wurtzite GaN [P63mc], Ca on Ga's site next to interstitial F, charge -2, Cs symmetry by r2SCAN (remark: further local modes may be missing) => average distance between the defect F atom and 2 neighboring Ga atoms 1.998 Å, total spin magnetic moment 0 μB